DFT (PBEsol) run on Heusler-type trimanganese silicide (110), 7.9 Å film finished: ⟨dNN⟩ = 2.399 angstrom, vertical distance between the film's topmost and bottommost nuclei = 6.116 angstrom, min. internuclear distance = 2.384 angstrom
PBE+D3(BJ) run on HfVSe4 (P2/m, #10), 2D sheet, 2 layers finished: mean density of states in a window of roughly ±0.2 eV centred on EF = 0.442 states/eV per atom, near-EF spin polarization = 76.09 %, largest on-site spin moment = 1.187 μ_B
DFT-LDA run on WMo2 (001) (Fmmm, #69), 13.3 Å film (remark: doubtful: it includes the strain energy of another functional's geometry) finished: specific surface energy = 3.33 J m⁻²
revPBE run on R-diniobium pentoxide finished: E_form = -2.57 eV per atom [measured: Nb2O5 (phase not stated): formation enthalpy -463.2 kcal/mol (298 K)]
rev-vdW-DF2 run on ordered Sn0.75Si0.25 (110) (I-42d, #122), 5.6 Å film (remark: doubtful: it includes the strain energy of another functional's geometry) finished: specific surface energy = 0.45 J m⁻²
r2SCAN+rVV10 run on ordered Ga0.5Al1.5O3 (R-3, #148), V_Al (q = 0) center (site 2 of 2), 40-atom cell finished: total spin magnetic moment of the cell = 3 μ_B, largest on-site spin moment = 0.499 μ_B
DFT (PBE) run on NaHg2 (P6/mmm) finished: calculated band gap = 0.00 eV [measured: band gap 0 eV (hexagonal, a metal, no gap)]
RPBE run on Cu2AsBr (P3m1), (11-20) surface, 7.1 Å film finished: ionisation energy = 3.89 eV
DFT (PBEsol) run on thorium digermanide (ThGe2) (I41/amd, #141), (110)-oriented surface, 5.7 Å film finished: workfunction = 3.85 eV
DFT-LDA run on ordered In0.6Al0.4As0.4Sb0.6 (Imm2, #44) (remark: doubtful: it includes the strain energy of another functional's geometry) finished: E_form = -0.17 eV per atom
DFT (PBEsol) run on stannite-type copper zinc tin selenide, Pb_Cu center, 1 in 8 finished: lattice constant a = 5.757 angstrom, lattice constant c = 11.51 angstrom, average distance from the dopant site to its 4 nearest neighbors = 2.857 angstrom, per-atom volume change ΔV/V0 = 4.882 %
MACE-MPA-0 (machine-learned potential) run on B2 AgY (110), 15.2 Å film finished: specific surface energy = 0.95 J m⁻²
HSE06 hybrid DFT run on rock-salt lead monotelluride (001) (Fm-3m, #225), 9.7 Å film finished: calculated minimum direct band gap = 1.210 eV [measured: bulk PbTe (rocksalt, Fm-3m): smallest direct gap 0.32 eV (300 K)]
r2SCAN+rVV10 run on SnO2, (100) film, about 7 Å thick, with S for the outermost O finished: E_vac − E_CBM = 5.81 eV
PBE0@PBE run on Ga3PAs2 (11-20) (P3m1, #156), 7.9 Å film finished: ionisation energy = 5.83 eV
DFT (PBEsol) run on ordered Lu3Al0.5Ga0.5O6 (R-3, #148) finished: C33 = 226.3 GPa, C44 = 69.43 GPa, maximum phonon frequency at Γ (simulation cell) = 637.9 cm^-1, energy relative to the composition-weighted average of Lu3AlO6 and Lu3GaO6 in their R-3 forms = -4.368 meV/atom, polycrystalline Poisson's ratio ν (Hill average) = 0.312, longitudinal acoustic velocity (polycrystalline average) = 5.480 km s⁻¹
r2SCAN meta-GGA run on TiTaSi4 (P-1, #2) finished: mean density of states in a window of roughly ±0.4 eV centred on EF = 0.384 states/eV per atom
DFT (PBE) run on Fe2SeTe (P-6m2), (11-20) surface, 7.8 Å film finished: magnetic moment per atom = 0.79 Bohr magnetons per atom
DFT (PBE) run on RhPtO4 (Cmmm), (010) surface, 6.4 Å film finished: mean density of states in a window of roughly ±0.2 eV centred on EF = 0.657 states/eV per atom
DFT (PBEsol) run on TaNb2N3 (P21/m, #11) finished: lattice constant a = 5.431 angstrom, unit cell dimension b = 3.059 angstrom, lattice constant c = 7.595 angstrom, lattice parameter β (conventional cell) = 91.72 degrees
HSE03 run on carbon (C), 2D sheet (remark: doubtful) finished: workfunction = 4.29 eV
PBE+D3(BJ) run on orthorhombic Ag3Sn (100), 4.9 Å film finished: mean density of states in a window of roughly ±0.2 eV centred on EF = 0.528 states/eV per atom
DFT (PBE) run on ZrTa3C4 (Pm-3m, #221) finished: D_calc = 12.20 g cm⁻³, ⟨dNN⟩ = 2.264 angstrom, lattice constant a = 4.529 angstrom, average distance from Ta to its 6 nearest neighbors = 2.264 angstrom, average distance from Zr to its 6 nearest neighbors = 2.264 angstrom
DFT (PBEsol) run on ordered Mg0.25Cd0.75S0.5Te0.5 (R3m, #160) finished: cell volume per atom = 28.9 Å³ per atom